Simulation summary

Task: estimate the HSE06 on r2SCAN geometries result for a Ga atom (neighbours O at 1.82, 1.86, 1.87 and 1.94 Å; nearest metal Ga at 2.99 Å; 4.05 Å from the defect) at an O vacancy holding one H (charge 0; as H on metal; the missing O was bonded to 3 Ga; nearest metals Ga at 2.1 Å, Ga at 2.3 Å, Ga at 2.5 Å, Ga at 3.2 Å and In at 3.4 Å) in amorphous In-Ga-O with In:Ga = 1:5 (remark: not checked against measurements; a learned potential made the glass; this method's Ga and In couplings were 30 to 70% too small in two measured radicals; the isotropic part lacks core polarization; this form is never the stable one in HSE06).
Answer: isotropic hyperfine parameter for ⁶⁹Ga 232 MHz, ⁶⁹Ga principal HFCC (smallest in magnitude) 214 MHz, intermediate-magnitude principal value of the ⁶⁹Ga hyperfine tensor 217 MHz and ⁶⁹Ga hyperfine coupling A_zz (largest-magnitude principal value) 266 MHz

Q: What does HSE06 on r2SCAN geometries give for a Ga atom (neighbours O at 1.83, 1.85 and 1.87 Å; nearest metal In at 3.09 Å; 1.83 Å from the defect) with the most spin in its sphere at an O vacancy (charge +1; the missing O was bonded to 2 In and 1 Ga; nearest metals Ga at 1.8 Å, In at 2.1 Å, In at 2.3 Å, In at 3.2 Å and Ga at 3.3 Å) in amorphous In-Ga-O with In:Ga = 2:1 (remark: not checked against measurements; a learned potential made the glass; the structure isn't a minimum in HSE06; it may ionize in a larger cell; this method's Ga and In couplings were 30 to 70% too small in two measured radicals; the isotropic part lacks core polarization; this form is never the stable one in HSE06)?
A: The isotropic hyperfine parameter for ⁶⁹Ga is 1537 MHz, the ⁶⁹Ga principal HFCC (smallest in magnitude) is 1492 MHz, the intermediate-magnitude principal value of the ⁶⁹Ga hyperfine tensor is 1495 MHz and the ⁶⁹Ga hyperfine coupling A_zz (largest-magnitude principal value) is 1624 MHz.

Task: estimate the r2SCAN meta-GGA result for a Ga atom (neighbours O at 1.87, 1.88 and 1.90 Å; nearest metal Ga at 2.99 Å; 3.79 Å from the defect) with the most spin in its sphere at an O vacancy holding one H (charge 0; as H on metal; the missing O was bonded to 3 Ga; nearest metals Ga at 2.0 Å, Ga at 2.1 Å, Ga at 2.1 Å, Ga at 3.0 Å and Ga at 3.2 Å) in Ga2O3 (amorphous) (remark: not checked against measurements; a learned potential made the glass; this method's Ga and In couplings were 30 to 70% too small in two measured radicals; the isotropic part lacks core polarization; this form is never the stable one in HSE06).
Answer: isotropic hyperfine parameter for ⁶⁹Ga 3521 MHz, ⁶⁹Ga principal HFCC (smallest in magnitude) 3441 MHz, intermediate-magnitude principal value of the ⁶⁹Ga hyperfine tensor 3441 MHz and ⁶⁹Ga hyperfine coupling A_zz (largest-magnitude principal value) 3680 MHz

Task: estimate the LAK on r2SCAN geometries result for a Ga atom (neighbours O at 1.92, 1.92, 1.93, 1.94 and 2.02 Å; nearest metal Zn at 3.11 Å; 4.55 Å from the defect) at an O vacancy with one H 2.8 Å away (charge 0; as H on metal; the missing O was bonded to 1 In, 1 Ga and 2 Zn; the metals nearest to the vacant site are Ga at 2.0 Å, In at 2.0 Å, Zn at 2.2 Å, Zn at 2.5 Å and In at 3.6 Å) in amorphous mixed oxide of indium, gallium and zinc in the atomic proportions 3:2:1 (remark: not checked against measurements; a learned potential made the glass; it may ionize in a larger cell; the isotropic part lacks core polarization; this form is never the stable one in HSE06).
Answer: isotropic hyperfine parameter for ⁶⁹Ga 104 MHz, ⁶⁹Ga principal HFCC (smallest in magnitude) 100 MHz, intermediate-magnitude principal value of the ⁶⁹Ga hyperfine tensor 100 MHz and ⁶⁹Ga hyperfine coupling A_zz (largest-magnitude principal value) 113 MHz